Calculated properties

formula, space group, system, method, remark, gap between the layers (at 14% shear strain) [Å], gap between the layers (at 17.5% shear strain) [Å], gap between the layers (at 21% shear strain) [Å], gap between the layers (at 24.5% shear strain) [Å], gap between the layers (at 28% shear strain) [Å]
tungsten(IV) sulfide (WS₂), No. 194, "2H, relaxed (pure) shear in the (101̄0)[1̄21̄0] system", r²SCAN+rVV10, past the first instability in r2SCAN+rVV10, 3.103, 3.094, 3.078, 3.059, 3.016